Q: What does AM05 give for GaAlInB2N5 in Cm, No. 8 (remark: doubtful: it includes the strain energy of another functional's geometry)?
A: The energy of mixing from GaAl2B2N5 and GaIn2B2N5 in the Cm structure is 35.46 meV/atom.